We ran r2SCAN on r2SCAN+rVV10 geometries on a surface F atom (bonded to 2 Hf; 0.3 Å below the adsorbate-free surface's top heavy atom; one of 2 alike) beside intact adsorbed AlCl3 on fluorinated m-HfO₂(-111) at a coverage of 18.3 F atoms nm⁻² (coverage 0.76 × 10¹⁴ cm⁻²) (remark: the surface is metastable, as it has a lower form; a bond of the surface opens) and found that its Bader atomic charge q(F) in the electronic ground state is -0.72 e, its atoms-in-molecules (AIM) charge on F with the core vacancy present and its charge counted is 0.00 e and its initial-state F 1s CLS range over like atoms (max − min) is 0.24 eV.